{"formula": "VW₂Si₃C₆", "sg": "P3m1, no. 156", "xc": "PBEsol", "average volume per atom [Å³ per atom]": 11.3}
{"formula": "Ag₂Sb₂TeSe", "sg": "P2₁/c, no. 14", "case": "2 + 2 superlattice", "xc": "PET-OMat-S (machine-learned potential)", "shear modulus (VRH average) [GPa]": 9.63, "polycrystalline Young's modulus (Hill) [GPa]": 26.32, "Poisson's ratio ν_H in the Hill approximation": 0.367, "longitudinal wave velocity of the polycrystalline aggregate [km s⁻¹]": 2.821, "polycrystalline transverse sound velocity [km s⁻¹]": 1.293, "θ_D^el [K]": 136.6}
{"formula": "ZrTiPt₂Ni₂Cd₂", "sg": "P4̄m2, no. 115", "case": "2 + 2 superlattice", "xc": "r2SCAN", "density of states within about 0.4 eV of the Fermi energy [states/eV per atom]": 0.648}
{"formula": "Zr₄S₅Se₂Te", "sg": "P3m1, no. 156", "xc": "vdW-DF-cx", "density of states within about 0.4 eV of the Fermi energy [states/eV per atom]": 0.257}
{"formula": "Ti2SeS", "sg": "P-6m2", "case": "4 + 4 superlattice", "xc": "r2SCAN", "average volume per atom [Å³ per atom]": 16.0}
{"formula": "RbAuC2", "sg": "P42/mmc", "xc": "HSE06", "ΔE_f [eV per atom]": 0.17}
{"formula": "3R-CuCNS", "xc": "LDA", "remark": "doubtful: it includes the strain energy of another functional's geometry", "ΔE_f [eV per atom]": 0.14}
{"formula": "Ni6MnBi", "sg": "R-3m", "case": "2 + 2 superlattice", "xc": "HISS", "net magnetic moment μ [Bohr magnetons per atom]": 1.01}
{"formula": "Mg2Ga2S5", "case": "sheet, two layers, parallel, S over S", "xc": "HSE06+D3", "CBM depth below vacuum [eV]": 3.60}
{"formula": "Nb₃TaTiMo₂", "sg": "R3m, no. 160", "case": "1 + 1 superlattice", "xc": "PBEsol", "density of states within about 0.4 eV of the Fermi energy [states/eV per atom]": 1.089, "ω_max(Γ) of the simulation cell [cm-1]": 248.5}
{"formula": "L11 PtAg", "xc": "vdW-DF-C09", "ΔE_f [eV per atom]": -0.05}
{"formula": "fergusonite yttrium niobate", "xc": "PBEsol", "harmonic average of the effective mass of holes over crystal directions [mₑ]": 1.769}
{"formula": "SrNiPdGaSi", "sg": "P4/nmm, no. 129", "case": "1 + 1 superlattice", "xc": "HSE06", "calculated E_g [eV]": 0.00}
{"formula": "B2 VRu", "sg": "Pm3̄m, no. 221", "xc": "SCAN+rVV10", "remark": "doubtful: it includes the strain energy of another functional's geometry", "ΔE_f [eV per atom]": -0.34}
{"formula": "FeCoPt₂Ni₂", "sg": "P6̄m2, no. 187", "case": "1 + 1 superlattice", "xc": "PBEsol+DMFT", "maximum long-time d-shell magnetic moment in the paramagnetic phase [Bohr magnetons]": 2.653, "maximum instantaneous local moment of a d shell [Bohr magnetons]": 2.844}
{"formula": "Ni₃Pd₃Cd₂", "sg": "P3̄m1, no. 164", "case": "2 + 2 superlattice", "xc": "HSE03", "remark": "doubtful: the run may have ended in a false, metastable or unconverged electronic or spin state", "density of states within about 0.4 eV of the Fermi energy [states/eV per atom]": 0.360, "spin polarisation in the vicinity of the Fermi level [%]": -24.62, "largest single-site spin moment (m_max) [Bohr magnetons]": 0.902}